{"formula": "RuIrCo", "sg": "I4mm", "case": "In_Ru, 1 in 9", "xc": "r2SCAN", "remark": "doubtful", "cell spin magnetic moment [Bohr magnetons]": 19.34}
{"formula": "RbTlS", "sg": "C2/m", "case": "Va_Tl×, 36-atom cell", "xc": "r2SCAN", "cell spin magnetic moment [Bohr magnetons]": 1, "maximum atom-resolved spin moment [Bohr magnetons]": 0.103}
{"formula": "BaSr3S4", "sg": "P4/mmm", "case": "neutral S vacancy (next to 6 Sr), 32-atom cell", "xc": "r2SCAN", "cell spin magnetic moment [Bohr magnetons]": 0.000, "maximum atom-resolved spin moment [Bohr magnetons]": 0.000}
{"formula": "Ba3NiSb2O9", "sg": "P-3m1", "case": "neutral O vacancy (next to 1 Ni and 1 Sb), 30-atom cell", "xc": "r2SCAN+rVV10", "cell spin magnetic moment [Bohr magnetons]": 4, "maximum atom-resolved spin moment [Bohr magnetons]": 1.702}
{"formula": "breathing pyrochlore CuInCr₄S₈", "case": "As_S (next to 3 Cr and 1 In), 1 in 16", "xc": "r2SCAN+rVV10", "cell spin magnetic moment [Bohr magnetons]": 23, "maximum atom-resolved spin moment [Bohr magnetons]": 2.920}
{"formula": "Ba₂CaB₂S₆", "sg": "C2/m", "case": "P_S (site 1 of 2), 1 in 18", "xc": "r2SCAN", "cell spin magnetic moment [Bohr magnetons]": 1, "maximum atom-resolved spin moment [Bohr magnetons]": 0.345}
{"formula": "PbAl2ZrO6", "sg": "R3", "case": "neutral Zr-on-Pb antisite, 70-atom cell", "xc": "PBEsol", "cell spin magnetic moment [Bohr magnetons]": 2, "maximum atom-resolved spin moment [Bohr magnetons]": 0.370}
{"formula": "TiSiC₂", "sg": "P4̄m2", "case": "P_C, 12.5% P", "xc": "LDA", "remark": "doubtful", "cell spin magnetic moment [Bohr magnetons]": 0.006, "maximum atom-resolved spin moment [Bohr magnetons]": 0.002}
{"formula": "MnIr₂Co", "sg": "P4/mmm", "case": "Va_Mn×, 32-atom cell", "xc": "HSE03", "cell spin magnetic moment [Bohr magnetons]": 41.53, "maximum atom-resolved spin moment [Bohr magnetons]": 3.896}
{"formula": "1T-TiS₂", "case": "Fe_Ti, 1 in 9", "xc": "LDA", "remark": "doubtful: the moment doesn't fit the electron count, so bands are partly filled on this k-mesh", "cell spin magnetic moment [Bohr magnetons]": 1.673, "maximum atom-resolved spin moment [Bohr magnetons]": 1.566}
{"formula": "In₂Al₃PSb₄", "sg": "Imm2", "case": "Sn_Sb (site 2 of 4), 1 in 20", "xc": "PBEsol", "remark": "doubtful", "cell spin magnetic moment [Bohr magnetons]": 0.221, "maximum atom-resolved spin moment [Bohr magnetons]": 0.025}
{"formula": "monoclinic LaPO₄", "case": "Hᵢ×, 24-atom cell", "xc": "r2SCAN+rVV10", "cell spin magnetic moment [Bohr magnetons]": 1, "maximum atom-resolved spin moment [Bohr magnetons]": 0.086}
{"formula": "Mg3Cd3S2Te4", "sg": "P1", "case": "P substituting for S (next to 2 Cd and 2 Mg), 1 in 6", "xc": "r2SCAN+rVV10", "cell spin magnetic moment [Bohr magnetons]": 1, "maximum atom-resolved spin moment [Bohr magnetons]": 0.445}
{"formula": "chalcopyrite MgSiAs₂", "case": "Sn_As, 3.12% Sn", "xc": "PBEsol", "cell spin magnetic moment [Bohr magnetons]": 1, "maximum atom-resolved spin moment [Bohr magnetons]": 0.174}
{"formula": "NaGaBr₄", "sg": "Pnma", "case": "Te_Br (site 1 of 3), 1 in 16", "xc": "PBEsol+D3", "cell spin magnetic moment [Bohr magnetons]": 1, "maximum atom-resolved spin moment [Bohr magnetons]": 0.390}
{"formula": "Zn₂STe", "sg": "P3m1", "case": "Sb_Zn (site 1 of 8), 1 in 24", "xc": "PBEsol", "remark": "doubtful: the moment doesn't fit the electron count, so bands are partly filled on this k-mesh", "cell spin magnetic moment [Bohr magnetons]": 0.873, "maximum atom-resolved spin moment [Bohr magnetons]": 0.240}
{"formula": "Hg₂AsCl₂", "sg": "C2/m", "case": "Va_As× (site 2 of 2), 40-atom cell", "xc": "LDA", "remark": "doubtful", "cell spin magnetic moment [Bohr magnetons]": 0.106, "maximum atom-resolved spin moment [Bohr magnetons]": 0.009}
{"formula": "LiNb₃O₈", "sg": "Cm", "case": "Pb_Li, 1 in 4", "xc": "LDA", "remark": "doubtful: the moment doesn't fit the electron count, so bands are partly filled on this k-mesh", "cell spin magnetic moment [Bohr magnetons]": 0.631, "maximum atom-resolved spin moment [Bohr magnetons]": 0.155}
{"formula": "SiO₂", "sg": "Ibam", "case": "Ir_Si (site 1 of 2), 1 in 12", "xc": "LDA", "cell spin magnetic moment [Bohr magnetons]": 1, "maximum atom-resolved spin moment [Bohr magnetons]": 0.593}
{"formula": "Ca₂SnO₄", "sg": "Pbam", "case": "Ag_Ca, 1 in 8", "xc": "PBEsol", "cell spin magnetic moment [Bohr magnetons]": 1, "maximum atom-resolved spin moment [Bohr magnetons]": 0.401}
{"formula": "rhombohedral Ba₂BiTaO₆", "case": "Co_Ta, 1 in 4", "xc": "WC", "remark": "doubtful: the moment doesn't fit the electron count, so bands are partly filled on this k-mesh", "cell spin magnetic moment [Bohr magnetons]": 1.801, "maximum atom-resolved spin moment [Bohr magnetons]": 1.742}
{"formula": "In₄Ga₄Se₇Te", "sg": "P1", "case": "Va_Ga× (site 2 of 4), 32-atom cell", "xc": "LDA", "remark": "doubtful", "cell spin magnetic moment [Bohr magnetons]": 0.029, "maximum atom-resolved spin moment [Bohr magnetons]": 0.005}
{"formula": "K2LiAs", "sg": "Cmcm", "case": "neutral K vacancy, 32-atom cell", "xc": "PBEsol", "remark": "doubtful: the moment doesn't fit the electron count, so bands are partly filled on this k-mesh", "cell spin magnetic moment [Bohr magnetons]": 0.752, "maximum atom-resolved spin moment [Bohr magnetons]": 0.122}
{"formula": "K2Cu3Se4O12", "sg": "P-1", "case": "P substituting for O (site 5 of 6), 1 in 24", "xc": "r2SCAN+D3(BJ)", "cell spin magnetic moment [Bohr magnetons]": 7, "maximum atom-resolved spin moment [Bohr magnetons]": 0.723}
{"formula": "zinc-blende BeS", "sg": "F-43m", "case": "Br substituting for S, 6.25% Br", "xc": "r2SCAN", "remark": "doubtful", "cell spin magnetic moment [Bohr magnetons]": 0.111, "maximum atom-resolved spin moment [Bohr magnetons]": 0.003}
{"formula": "Ga₅Al₂P₄As₃", "sg": "R3m", "case": "Ge_Al (next to 1 As and 3 P), 1 in 6", "xc": "PBEsol", "remark": "doubtful", "cell spin magnetic moment [Bohr magnetons]": 0.250, "maximum atom-resolved spin moment [Bohr magnetons]": 0.038}
{"formula": "TlSe-type InGaTe₂", "case": "Mn_In, 1 in 8", "xc": "r2SCAN+rVV10", "remark": "doubtful: the moment doesn't fit the electron count, so bands are partly filled on this k-mesh", "cell spin magnetic moment [Bohr magnetons]": 5.678, "maximum atom-resolved spin moment [Bohr magnetons]": 5.079}
{"formula": "Cd₃HgS₃Se", "sg": "Cm", "case": "Cu_Hg, 1 in 4", "xc": "PBEsol", "remark": "doubtful", "cell spin magnetic moment [Bohr magnetons]": 0.481, "maximum atom-resolved spin moment [Bohr magnetons]": 0.147}
{"formula": "ZnTe", "sg": "F-43m", "case": "Ru substituting for Zn, 1 in 16", "xc": "r2SCAN", "cell spin magnetic moment [Bohr magnetons]": 2, "maximum atom-resolved spin moment [Bohr magnetons]": 1.466}
{"formula": "YTiSi₂O₇", "sg": "C2", "case": "H_O (site 2 of 4), 4.76% H", "xc": "HLE16", "remark": "doubtful", "cell spin magnetic moment [Bohr magnetons]": 0.421, "maximum atom-resolved spin moment [Bohr magnetons]": 1.588}
{"formula": "Ca₆RuO₈", "sg": "I4/mmm", "case": "Va_O× (5-fold site), 30-atom cell", "xc": "r2SCAN", "cell spin magnetic moment [Bohr magnetons]": 4, "maximum atom-resolved spin moment [Bohr magnetons]": 1.474}
{"formula": "Cd₂InAl₃O₈", "sg": "Cm", "case": "Au_Cd (site 2 of 2), 1 in 4", "xc": "LDA", "cell spin magnetic moment [Bohr magnetons]": 1, "maximum atom-resolved spin moment [Bohr magnetons]": 0.346}